First-principles data

At the r²SCAN level, the (010) surface of YCuO3 in Pnma (ending in half a plane of O over Cu and, on the other side, ending in half a plane of O over YO) shows an average surface formation energy of 1.80 J m-2 and a mean tensile surface stress averaged over in-plane directions of 2.4 N/m. At the r²SCAN level, F migration by the interstitial mechanism in MgO in Fm-3m (rock-salt, charge -1) shows an E_mig for 3D diffusion of 0.83 eV. At the r2SCAN with HSE06 band edges level, a Vac_Na center in Na5Pr4Si4O16F in No. 82 (2a site at (0, 0, 0)) (remark: further charges may be stable; 4f levels left out) shows a (0/−) CTL above the VBM of 1.29 eV and a (0/−) CTL below the CBM of 4.95 eV. At the r2SCAN with HSE06 band edges level, P vacancy in Ga3Al2P3S3 in Pmm2 (site 1c at 0.5 0 0.74) (remark: further charges may be stable) shows an emission FWHM at 300 K for electron capture in charge state 0 of 0.41 eV.